DFT results

Compound; Symmetry; Functional; Result
NaNiPaSe3; Cmcm; r²SCAN; "mean Bader charge on sodium atoms 0.88 e; mean Bader charge on nickel atoms 0.11 e; mean Bader charge on protactinium atoms 2.04 e; mean Bader charge on selenium atoms -1.01 e"
C22H24N4O4Zn; No. 2; r²SCAN+rVV10; "mean Bader charge on nitrogen atoms -1.08 e; mean Bader charge on hydrogen atoms 0.06 e; mean Bader charge on zinc atoms 1.40 e; mean Bader charge on carbon atoms 0.29 e; mean Bader charge on oxygen atoms -1.24 e"
K2PtAs2Se6; P-3; r²SCAN+rVV10; "mean Bader charge on potassium atoms 0.81 e; mean Bader charge on platinum atoms 0.24 e; mean Bader charge on arsenic atoms 0.51 e; mean Bader charge on selenium atoms -0.48 e"
ordered ScGa0.8Al0.2; No. 123; r²SCAN; "mean Bader charge on scandium atoms 1.35 e; mean Bader charge on gallium atoms -1.38 e; mean Bader charge on aluminum atoms -1.23 e"
Rb3Na2ScF9; P-3m1; r²SCAN; "mean Bader charge on rubidium atoms 0.91 e; mean Bader charge on sodium atoms 0.90 e; mean Bader charge on scandium atoms 2.22 e; mean Bader charge on fluorine atoms -0.75 e"
Rh9Y2Ba; No. 166; r²SCAN; "mean Bader charge on barium atoms 1.16 e; mean Bader charge on yttrium atoms 1.73 e; mean Bader charge on rhodium atoms -0.51 e"
InBeLiBr4; No. 11; r²SCAN+rVV10; "mean Bader charge on lithium atoms 0.91 e; mean Bader charge on beryllium atoms 1.68 e; mean Bader charge on indium atoms 0.78 e; mean Bader charge on bromine atoms -0.84 e"
AgTlPSe3; No. 14; r²SCAN+rVV10; "mean Bader charge on thallium atoms 0.59 e; mean Bader charge on silver atoms 0.32 e; mean Bader charge on phosphorus atoms 0.41 e; mean Bader charge on selenium atoms -0.44 e"